Simulation summary

melt-quenched amorphous InGaZnO4 (quench rate 3 K/ps), Ga atom (with a share of the trapped electrons; neighbours O at 1.85, 2.04 and 2.09 Å; nearest metal Zn at 2.61 Å; 1.56 Å from the defect) at an O vacancy holding one H (charge -1; as H on metal; the missing O was bonded to 2 Ga and 1 Zn; nearest metals Ga at 1.6 Å, Zn at 1.7 Å, Ga at 2.1 Å, Ga at 3.1 Å and Zn at 3.5 Å)
functional: HSE06 on r²SCAN geometries
remark: such values missed their lab check; a learned potential made the glass; it may ionize in a larger cell; metals trap two of the electrons, and in HSE06 such forms are almost never as stable as charge +1
⁷¹Ga NMR quadrupolar coupling parameter C_Q: -30.8 MHz
quadrupolar asymmetry: 0.79

In-Ga-O in the amorphous phase (In:Ga at. ratio 1:2), O atom (bonded to 3 Ga; to 1 In and 3 Ga without the defect; 3.89 Å from the defect) at interstitial H (charge -1; as a hydroxyl; nearest metals Ga at 2.3 Å, Ga at 2.5 Å, In at 2.7 Å, Ga at 2.9 Å and In at 3.1 Å)
functional: r2SCAN meta-GGA
remark: such values missed their lab check; a learned potential made the glass; metals trap two of the electrons, and in HSE06 such forms are almost never as stable as charge +1
¹⁷O quadrupolar coupling constant C_Q: 6.09 MHz
quadrupolar asymmetry: 0.31

In-Ga-Zn oxide (amorphous, 4:1:1 metal atomic ratio), O atom (bonded to 4 In; 2.92 Å from the defect) at interstitial H (charge -1; as a hydroxyl; nearest metals In at 2.4 Å, Zn at 2.5 Å, In at 2.5 Å, In at 2.8 Å and In at 2.9 Å)
functional: r2SCAN meta-GGA
remark: such values missed their lab check; a learned potential made the glass; metals trap two of the electrons, and in HSE06 such forms are almost never as stable as charge +1; includes a lasting rearrangement of the glass
¹⁷O quadrupolar coupling constant C_Q: -2.38 MHz
quadrupolar asymmetry: 0.63

gaseous MoCl2(NCMe)2⁺, quartet, cation of: bis(acetonitrile)dichloromolybdenum
functional: ωB97X-D3(BJ)
zero-point energy: 2.653 eV

bixbyite In2O3 in Ia-3, H-vacancy pair (H_i–Va_In), charge -2, on the In site with 6 O at 2.13 to 2.23 Å, atom: O with 1 H at 0.99 Å and 3 In at 2.21 to 2.32 Å, 1.0 Å from the defect
functional: r²SCAN ΔSCF
remark: such values missed their lab check
O 1s XPS chemical shift relative to the defect-free host: 0.78 eV
initial-state component of the oxygen 1s XPS chemical shift, referenced to the defect-free host: 0.06 eV
ΔE_B(O 1s) due to final-state effects (vs. the pristine host): 0.72 eV

SiC in P63mc, N on C's site at the threading edge (a-type) dislocation, 4H polytype, Burgers vector 1/3⟨11-20⟩, line along [0001], glide plane (1-100), lowest core structure found, one defect per 10.1 Å of line
functional: HSE06 on r²SCAN geometries
remark: not checked against measurements
equilibrium charge state q at the dislocation core for E_F = E_VBM + E_g/2: -1 e
ground-state charge of the defect in bulk material away from the dislocation, E_F at the middle of the band gap: 1 e
+1/0 charge-state transition energy at the dislocation core, referenced to the bulk valence band edge: 1.18 eV
0/-1 charge-state transition energy at the dislocation core, referenced to the bulk valence band edge: 1.52 eV

pristine tungsten (100) surface, one impact of a neutral 15 eV He atom, θ = 0° from the surface normal, impact parameters b_1 = 1.21 Å and b_2 = 1.58 Å (both top-layer W), T_slab = 0 K, depth = 0 at the topmost host atom, negative above
functional: r²SCAN molecular dynamics
remark: one trajectory, not a mean
projectile kinetic energy E_k at time 18.2 fs: 5.22 eV
projectile kinetic energy E_k at time 22.2 fs: 0.96 eV
projectile kinetic energy E_k at time 28.8 fs: 4.31 eV
projectile kinetic energy E_k at time 38.3 fs: 6.75 eV
projectile kinetic energy E_k at time 44.7 fs: 9.88 eV
projectile kinetic energy E_k at time 50.6 fs: 10.52 eV

dried amorphous SiO2, with strained, exposed Si and 1.4 free OH per nm², C atom (bonded to 3 H and Si; C-Si 1.84 Å) of intact adsorbed SiMe2(NMe2)2, coverage 0.69 per nm²
functional: HSE06 ΔSCF on r²SCAN+rVV10 geometries
remark: not checked against measurements; one small patch, and a learned potential made the glass; the surface is metastable, as it has a lower form
C 1s binding energy shift relative to C bonded to 3 H and one Si in gas-phase SiMe2(NMe2)2: 0.69 eV

In-Ga-Zn oxide (amorphous, 1:2:1 metal atomic ratio), O atom (bonded to 2 In, 1 Ga and 1 Zn; 3.86 Å from the defect) at an O vacancy (charge +2; the missing O was bonded to 1 In and 2 Ga; nearest metals Ga at 2.0 Å, In at 2.4 Å, Ga at 2.6 Å, Zn at 2.6 Å and In at 3.2 Å)
functional: HSE06 on r²SCAN geometries
remark: such values missed their lab check; a learned potential made the glass; includes a lasting rearrangement of the glass
¹⁷O quadrupolar coupling constant C_Q: -1.70 MHz

step with initial state cyclo[CCH(O)CHCHCH]* and final state CCHCHCHCHO* on Rh (211)
functional: r²SCAN+rVV10//rev-vdW-DF2
remark: the same calculation in rev-vdW-DF2 missed its lab check; the slab's lower magnetic state isn't used
activation energy (E_a) relative to the adsorbed reactant state: 0.86 eV

Si, F-Ge pair (F_i–Ge_Si), charge +1, atom: Si with 1 F at 1.75 Å, 2 Si at 2.32 Å and 1 Ge at 2.36 Å, 1.7 Å from the defect
functional: HSE06 ΔSCF on r²SCAN geometries
remark: such values missed their lab check; one k-point can split like atoms by about 0.3 eV; the frozen core may make Si's shifts 10 to 20% too large
Si 2p XPS chemical shift relative to the defect-free host: 1.67 eV

aqueous GeCl(OH)2-OGeH3, before any attack on the bond shown by the dash
functional: ωB97M-V/SMD//B3LYP-D4
WBI(Ge–O_leaving): 0.82
intrinsic atomic orbital partial charge on the central germanium atom: 1.62 e
partial charge on the leaving oxygen from intrinsic atomic orbital analysis: -0.94 e
energy of the highest occupied molecular orbital: -10.974 eV
lowest unoccupied MO energy (orbital may be spatially diffuse): 0.401 eV

reaction MoO2Cl2* + H* → MoO2Cl* + HCl* on Si-terminated Mo5Si3(110)
functional: RPBE//rev-vdW-DF2
barrier height from the separately adsorbed reactants: 1.22 eV

orthorhombic LuSi in Cmcm, Lu–Si vacancy pair
functional: RPBE
remark: the same calculation in r2SCAN missed its lab check on diffusion in compounds; a lower path may exist
migration energy along a: 1.70 eV
activation energy for diffusion along a (formation + migration), stoichiometric crystal at 300 °C: 4.75 eV
E_m along b: 1.86 eV
total diffusion barrier along the b axis including defect formation, at stoichiometry and 300 °C: 4.91 eV

InAs, C on the In site (C_In), defect charge +1, concentration 1e20 cm⁻³, carrier-phonon scattering not included
functional: r²SCAN + T-matrix and Boltzmann transport
remark: this method missed its lab check on dopants that give free carriers; the host's gap nearly or wholly closes in this functional
κ_L (300 K, defect mass perturbation only): 18.8 W/(m K)

perovskite SrHfO3 with 1 Y for Hf and 1 F for O in 8 formula units, lowest arrangement found, stress-free, space group P1, pseudocubic axes a ≤ b ≤ c
functional: r²SCAN+rVV10
remark: this method missed its lab check
soft-mode frequency (E ∥ a): 128 cm⁻¹
wavenumber of the soft transverse optical phonon polarised along b: 206 cm⁻¹
soft TO mode frequency for E ∥ c: 137 cm⁻¹
fraction of the a-axis ionic permittivity due to the soft mode: 0.16
Δε_soft/ε_ion along b: 0.09
c-axis soft-mode contribution normalized to the c-axis ionic dielectric constant: 0.13

the reaction Mo(CH2CHCH2)Cp(CO)2* → Mo(CH2CHCH2)(CO)2* + (Cp)* on Mo(110)
functional: optB88-vdW//rev-vdW-DF2
remark: this method puts whole depositions too far uphill
reaction energy with each species adsorbed separately: -0.49 eV

H-covered Ru(0001) (θ = 1 ML, fcc sites), surface Ru atom (bonded to 9 Ru, and to F of the adsorbate; level with the adsorbate-free surface's top heavy atom) beside adsorbed atomic F, surface concentration Γ = 0.99 nm⁻²
functional: r²SCAN on r²SCAN+rVV10 geometries
remark: at best metastable, as a reacted form is lower
initial-state Bader charge of Ru (no core hole): 0.44 e
Bader charge of Ru with the core hole (hole charge included): 0.11 e

Σ41 (540)[001] symmetric tilt grain boundary in CsCl-type RuAl
functional: r²SCAN + Landauer transport
remark: this method missed its lab check on pure metals' clean boundaries; a lower structure may exist; may depend on the cell's size
Sharvin-corrected specific resistance: 0.564 fΩ m²
mean electron reflectance: 43.5 %
areal Landauer conductance: 0.7705 ×10¹⁵ S/m²

CF2CFCF2⁻ formation by electron attachment to gas-phase C3F6 with loss of a neutral fluorine atom, parent molecule: hexafluoropropene
functional: PBE0-D3(BJ)//ωB97X-D3(BJ)
remark: not checked against measurements
thermochemical reaction threshold ΔE(0 K): 3.64 eV

clean NiAl(110), O atom (bonded to C, and to Al of the surface) of intact adsorbed HCOOH, surface concentration Γ = 1.08 nm⁻²
functional: r²SCAN on r²SCAN+rVV10 geometries
initial-state Bader charge of O (no core hole): -1.35 e
Bader charge of O with the core hole (hole charge included): -0.82 e
adsorbate's uptake of Bader electrons in response to core ionisation (overstates the charge transfer): 0.54

the gas-phase dissociative electron attachment e⁻ + SnMe2F2 → SnMeF2 + CH3⁻
functional: B2GP-PLYP-D3(BJ)//ωB97X-D3(BJ)
remark: not checked against measurements
thermochemical reaction threshold ΔE(0 K): 2.94 eV

the gas-phase dissociative ionization e⁻ + HfCl4(NHMe2) → HfCl3(NHMe2)⁺ + Cl + 2 e⁻
functional: r²SCAN-D4//ωB97X-D3(BJ)
remark: not checked against measurements
thermochemical reaction threshold ΔE(0 K): 10.65 eV

ferroelectric orthorhombic HfO2, Re on the Hf site (Re_Hf)
functional: r²SCAN with HSE06 band edges
max. stable charge state q: 3 e
lowest stable net charge: -3 e

the gas-phase protolysis SiH(CH3)3 + N2H4 → Si(CH3)3(NHNH2) + H2
functional: transition-state theory with Eckart tunneling on ωB97M-V//ωB97X-D3(BJ)
remark: this method missed its lab check on rates
log10 k at 100 °C (high-pressure limit, k in cm³ molecule⁻¹ s⁻¹): -37.0
log10 k at 200 °C (high-pressure limit, k in cm³ molecule⁻¹ s⁻¹): -32.2
log10 k at 300 °C (high-pressure limit, k in cm³ molecule⁻¹ s⁻¹): -29.0
log10 k at 400 °C (high-pressure limit, k in cm³ molecule⁻¹ s⁻¹): -26.7

bare Cu(111), pentanenitrile adsorbed, 0.88 nm² cell
functional: transition-state theory on optB88-vdW//r²SCAN+rVV10
remark: not checked against measurements
Arrhenius E_a for molecular desorption at 250 °C: 0.71 eV
log10[k_des,mol (s⁻¹)] at 150 °C: 8.6
log10[k_des,mol (s⁻¹)] at 250 °C: 10.2
log10[k_des,mol (s⁻¹)] at 350 °C: 11.3
log10[k_des,mol (s⁻¹)] at 450 °C: 12.1

Ge-N cleavage by F⁻(aq) in Ge(OH)3-NH2 (oxidized Ge nitride surface, cluster model), 3 additional explicit water molecules, 1 M etchant, associative mechanism
functional: ωB97M-V/SMD//B3LYP-D4
remark: this method missed its lab check
Gibbs energy ΔG at 25 °C of the third intermediate (an adduct) referenced to infinitely separated reactants: 21.8 kJ/mol
Gibbs free energy of the fourth transition state (Ge-N bond cleavage) relative to the separated reactants at 25 °C: 36.5 kJ/mol
relative Gibbs energy of the post-reaction complex (25 °C, separated reactants as zero): -10.0 kJ/mol

Mo/Ta(110) surface alloy with 0.25 ML Mo in the top layer
functional: r²SCAN+rVV10
remark: the added element's arrangement is assumed
ε_d (surface-layer Mo, E_F = 0): 0.37 eV
ε_d (surface-layer Ta, E_F = 0): 1.15 eV

hydrogenated amorphous SiC with 42 atomic percent hydrogen (simulated as Si40C44H60), one CH4 molecule, diffusion bottleneck in a single cell, its center 1.55 Å from the closest atom of the guest-free glass, closest contact d(H···H) = 1.59 Å
functional: r²SCAN on r²SCAN+rVV10 geometries
remark: not checked against measurements; the glass is a bond-switching model
energy barrier for permeation from the gas phase to the highest saddle point on the most favourable path through the glass: 1.91 eV
energy barrier for diffusion along the easiest path through the glass (highest point minus lowest-energy site): 1.54 eV

reaction TiI2* + H* → TiI* + HI* on Al-terminated Al3Ti(110)
functional: harmonic transition-state theory on optB88-vdW//rev-vdW-DF2
remark: the same calculation in rev-vdW-DF2 missed its lab check on barriers; only an estimate, as no saddle converged
log10 of the forward reaction rate per site in s⁻¹ at unit coverages and 200 °C: -8.2
log10 of the forward reaction rate per site in s⁻¹ at unit coverages and 300 °C: -4.5
log10 of the forward reaction rate per site in s⁻¹ at unit coverages and 400 °C: -1.9
log10 k_b (s⁻¹ per site, unit coverages) at 300 °C: 12.0

In-Ga-Zn oxide (amorphous, 10:1:1 metal atomic ratio), O vacancy (charge +1; the missing O was bonded to 3 In; nearest metals In at 1.7 Å, In at 2.1 Å, In at 2.7 Å, In at 3.0 Å and In at 3.5 Å)
functional: HSE06 on r²SCAN geometries
remark: not checked against measurements; a learned potential made the glass; the structure isn't a minimum in HSE06; this form is never the stable one in HSE06
rms width of the whole ESR spectrum from In, Ga and H hyperfine coupling: 315.7 mT
residual In, Ga and H hyperfine-induced ESR width without the dominant nucleus (SD of the full spectrum about its centre): 40.0 mT
participation ratio P of the spin distribution (~180-atom cell, whole cell = 1): 0.040

an isolated pair of neutral Be and Ge atoms, lowest electronic state found, spin-unrestricted
functional: scalar-relativistic r²SCAN
total spin squared ⟨S²⟩ at an interatomic distance of 1.4 Å: 2.01
total spin squared ⟨S²⟩ at an interatomic distance of 1.5 Å: 2.18
total spin squared ⟨S²⟩ at an interatomic distance of 1.6 Å: 2.18
total spin squared ⟨S²⟩ at an interatomic distance of 1.8 Å: 2.16
total spin squared ⟨S²⟩ at an interatomic distance of 2 Å: 2.18